Computed values

We ran DFT (r2SCAN) on Ti3GaC2 (space group P6_3/mmc) and found that its crystal density is 5.26 g cm⁻³, its energy relative to competing phases is -9 meV/atom, its cohesive energy is 6.28 eV/atom and its density of states at the Fermi level is 0.28 per eV per atom.
When InAsS3 (space group Cmc2_1) is calculated with rev-vdW-DF2, the calculated band gap Eg is 0.95 eV.
We ran HSE06+D3 on ZnIn2Te4 (space group I-4) and found that its K_HSE06 is 34 GPa, its shear modulus calculated with the HSE06 hybrid functional is 20 GPa, its HSE06 Young's modulus is 49 GPa, its average speed of sound is 2.011 km s⁻¹ and its lowest shear modulus over all planes and directions is 11.2 GPa.
When KCaSiO3(OH) (space group P2_1) is calculated with r²SCAN+rVV10, the bulk modulus B is 82 GPa.
When Cd2ZnSe3 (space group Cmc2_1) is calculated with DFT (r2SCAN), the modulus of elasticity in shear is 19 GPa and the E-modulus is 50 GPa.
When SrY2F8 (space group C2/m) is calculated with DFT (r2SCAN), the heat of formation is -4.40 eV/atom.
We ran DFT (r2SCAN) on PbCdF6 (01-15) (space group R-3) (remark: perhaps lowered by a distortion) and found that its γ_surf is 0.40 J/m².
We ran r²SCAN+rVV10 on arsenic monoselenide (001) (space group P2_1/c) and found that its γ_surf is 0.22 J/m².